Calculated properties

Formula	System	Functional	Remark	⁷¹Ga quadrupole coupling constant (C_Q) [MHz]
InGaZnO4 (amorphous)	Ga atom (bonded to 4 O; 3.95 Å from the defect) at an O vacancy (charge 0; the missing O was bonded to 2 In, 1 Ga and 1 Zn; nearest metals In at 1.8 Å, Zn at 1.9 Å, Ga at 2.2 Å, In at 2.7 Å and Zn at 3.2 Å)	LAK on r2SCAN geometries	such values missed their lab check; a learned potential made the glass	25.9